copper (space group Fm-3m), tungsten impurity atom on the (100) facet, W adatom at the step of unreconstructed vicinal (9 -1 1), 11.4 Å wide terraces, one W every 7.6 Å along the [011] step direction by DFT (PBEsol) → height relative to the unrelaxed step edge -0.10 Å, in-plane offset Δx from the unrelaxed step edge in the step-down direction 2.44 Å, nearest W–Cu separation 2.44 Å
gaseous Pd(OAc), name: (acetato)palladium by r2SCAN-D4//ωB97X-D3(BJ) (remark: not checked against measurements) → IP_ad 8.34 eV, adiabatic electron affinity (AEA) for forming the rearranged anion 1.28 eV, vertical detachment energy (VDE) of the structurally rearranged anion 2.25 eV
OH-terminated amorphous SiO2 (4.1 OH nm⁻²), reaction O-H* + MoOCl4 → O-MoOCl3* + HCl, 1.45 nm² slab cell, gas phase at 10 Pa by transition-state theory on r2SCAN+rVV10 (remark: not checked against measurements; one patch of a glass that a learned potential made; the slab has a lower form) → Ea,des of the gaseous product at 250 °C (Arrhenius) 0.45 eV, log10 of the pre-exponential factor for product desorption in s⁻¹ at 250 °C 15.9, 250 °C desorption rate constant of the gaseous product, as log10(k/s⁻¹) 11.5
elementary step SiCl2N(C(CH3)(NCH3))(CH3)* → SiCl2* + Me-amd* on CsCl-structured RuSi(110) with mixed Ru/Si termination, Me-amd: N,N'-dimethylacetamidinate by harmonic transition-state theory on r2SCAN+rVV10//rev-vdW-DF2 (remark: the same calculation in rev-vdW-DF2 missed its lab check on barriers; a lower minimum than the products' lies just after the saddle) → log₁₀(k_−1/s⁻¹), reverse step, per site with θ = 1 for each reacting adsorbate, T = 300 °C 8.7
amorphous In-Ga oxide (In:Ga = 1:1), In atom (bonded to 5 O at 2.12 to 2.26 Å), defect-free, quenched sample 4 by HSE06 on r2SCAN geometries (remark: such values missed their lab check, which had only other elements; a learned potential made the glass) → ¹¹⁵In NQCC (C_Q) 274 MHz
a-HfO2 surface, F surface density 6.7 nm⁻², reaction Hf(C2H5)* + 3 F* → Hf vacancy + HfF3(C2H5)(g) at a top Hf atom (originally bonded to 5 F and 1 O), 1.19 nm² supercell by rev-vdW-DF2//r2SCAN+rVV10 (remark: not checked against measurements; one patch of a glass that a learned potential made; the surface is metastable, as it has a lower form) → desorption energy of the etching product 3.39 eV
RuOF4* + Si(CH3)3* → RuOF3* + SiF(CH3)3* on Ru(0001) by rev-vdW-DF2 (remark: this method puts whole depositions too far uphill) → reaction energy relative to isolated adsorbed species, without coadsorbate interactions -0.67 eV
reactant-complex minimum on the gas-phase potential energy surface for HfCl4 + Si(CH3)(OSiH3)3 → Hf(CH3)Cl3 + SiCl(OSiH3)3, singlet; second reactant: a molecular model of a methyl; surface modeled: a low-k organosilicate by ωB97M-V//ωB97X-D3(BJ) (remark: not checked against measurements) → enthalpy at 298 K with respect to the infinitely separated reactants -56.1 kJ/mol
amorphous In-Zn oxide (In:Zn = 1:2), Zn atom (neighbours O at 1.91, 1.93 and 2.05 Å; nearest metal Zn at 2.93 Å; 1.86 Å from the defect) at an O vacancy (charge +1; the missing O was bonded to 1 In and 2 Zn; nearest metals Zn at 1.9 Å, Zn at 1.9 Å, In at 2.1 Å, Zn at 3.3 Å and Zn at 3.4 Å) by LAK on r2SCAN geometries (remark: a learned potential made the glass; this form is never the stable one in HSE06) → s-like net spin within the atom's PAW radius 0.023 electrons, np↑ − np↓ within the atomic PAW sphere 0.038 electrons, spin-up minus spin-down d occupation in the atom's PAW sphere 0.012 electrons
Si-terminated fluorite CoSi2(111) / one sheet of graphene / Si-terminated fluorite CoSi2(111) junction, listed from the bottom up, matched at 3:7:3 surface cells, each crystal's close-packed rows turned from the last one's by 11° then 11°, the two leads aligned, taking the sheet's zigzag rows by rev-vdW-DF2 (remark: the same calculation in r2SCAN missed its lab check; an idealized interface) → work of adhesion (between the graphene and the upper CoSi2) 0.35 J/m²
4H-SiC (space group P63mc), Os on Si's site, on the quasi-cubic site of Si, net spin 1 μB at charge +1 and 0 μB at charge 0, in a metastable form at charge 0 by r2SCAN + one-dimensional multiphonon theory with HSE06 coupling (remark: other routes probably dominate; such values missed their lab check badly, and real capture can be far faster) → electron capture cross section by direct multiphonon emission at 300 K for the defect in charge state +1 1.1e-24 cm²
Al1 Hf1 (space group Cmcm), Hf-rich by 0.2 at.% by r2SCAN + transition-state theory with r2SCAN vibrations (remark: this method missed its lab check on diffusion in compounds; a lower path may exist) → Arrhenius activation energy of the b-axis net-transport diffusion coefficient (not the tracer one) of Hf at 300 °C 3.80 eV, log10 D_Hf (cm²/s) at 100 °C, ∥ b, net transport, not tracer -55.0, log10 D_Hf (cm²/s) at 300 °C, ∥ b, net transport, not tracer -37.1, log10 D_Hf (cm²/s) at 400 °C, ∥ b, net transport, not tracer -32.2, pre-exponential factor of the net-transport (non-tracer) diffusion coefficient of Hf along the b axis 0.0002 cm²/s, activation volume for net-transport (non-tracer) diffusion of Hf along the b axis 0.66 atomic volumes